At the GGA-PBEsol level, a (11-20)-oriented PbGeCSi surface (space group R3m, #160) (3.8 Å film) shows a surface energy σ of 0.87 J/m^2.
According to GGA-PBEsol, a (001)-oriented SrSi2 surface (space group P4332, #212) (4.9 Å film) has a surface energy σ of 0.92 J/m^2.
At the GGA-PBEsol level, a (010)-oriented Sc2GaN3 surface (space group Immm, #71) (8.9 Å film) shows a surface energy σ of 1.08 J/m^2.
According to DFT-LDA, the (010) surface of Ti2N2O (space group Cc) (5.1 Å film) (remark: doubtful: it includes the strain energy of another functional's geometry) has a surface energy σ of 1.66 J/m^2.
At the PET-OMat-S (machine-learned potential) level, a (001)-oriented Te surface (space group Pm-3m, #221) (6.4 Å film) shows a surface energy σ of 0.16 J/m^2.
At the GGA-PBEsol level, a (010)-oriented Pb2SnSe2Te surface (space group Imm2, #44) (12.4 Å film) shows a surface energy σ of 0.18 J/m^2.
According to PET-MAD-S 1.6 (machine-learned potential), a (11-20)-oriented InGa2Al2As5 surface (space group R3m, #160) (6.1 Å film) has a surface energy σ of 0.74 J/m^2.
At the GGA-PBEsol level, a (110)-oriented chalcopyrite CdGeP2 surface (8.1 Å film) shows a surface energy σ of 0.72 J/m^2.
According to GGA-PBEsol, the (110) surface of B2 NiAl (space group Pm-3m) (10.2 Å film) (remark: doubtful: it includes the strain energy of another functional's geometry) has a surface energy σ of 1.85 J/m^2.
According to rev-vdW-DF2, a (110)-oriented MoGeSi surface (space group I4mm, #107) (4.6 Å film) (remark: doubtful: it includes the strain energy of another functional's geometry) has a surface energy σ of 2.06 J/m^2.
According to SCAN, a (11-20)-oriented α-GeTe surface (8.3 Å film) (remark: doubtful: it includes the strain energy of another functional's geometry) has a surface energy σ of 0.28 J/m^2.
According to DFT-LDA, a (100)-oriented ZrPtGe2 surface (space group Pmn21, #31) (8.1 Å film) (remark: doubtful: it includes the strain energy of another functional's geometry) has a surface energy σ of 1.58 J/m^2.
According to GGA-PBE, the (010) surface of SrZrGaSb (space group Amm2) (8.4 Å film) has a surface energy σ of 1.02 J/m^2.
According to PET-MAD-S 1.6 (machine-learned potential), the (100) surface of TaNbCN (space group Imm2) (6.0 Å film) has a surface energy σ of 3.20 J/m^2.
According to vdW-DF, a (001)-oriented MoAlB MAB phase surface (space group Cmcm, #63) (7.7 Å film) (remark: doubtful: it includes the strain energy of another functional's geometry) has a surface energy σ of 2.60 J/m^2.
According to r²SCAN, a (110)-oriented ZnPb surface (space group Pm-3m, #221) (15.5 Å film) (remark: doubtful: it includes the strain energy of another functional's geometry) has a surface energy σ of 0.38 J/m^2.